First-principles data

Within r2SCAN+U shifted to the HSE06 gap, SrFe2(PO4)2·2H2O in C2/m is found to have a refractive index at 589 nm (along b) of 1.70, a refractive index at 589 nm (at 23° from a) of 1.71 and a refractive index at 589 nm (at 49° from c) of 1.74.

Within r2SCAN+rVV10 shifted to the HSE06 gap, C14H8N2 in C2/c is found to have a refractive index at 589 nm (along b) of 1.65, a refractive index at 589 nm (perpendicular to the ab plane) of 2.03 and a refractive index at 589 nm (along a) of 2.21.

KLi2I3 in P-4m2 was studied in r2SCAN+rVV10 shifted to the HSE06 gap, where its refractive index at 589 nm (across c) equals 1.86 and its refractive index at 589 nm (along c) equals 1.87.

La2MgNbO6 in R-3 was studied in r2SCAN shifted to the HSE06 gap, where its refractive index at 589 nm (across c) equals 2.41 and its refractive index at 589 nm (along c) equals 2.54.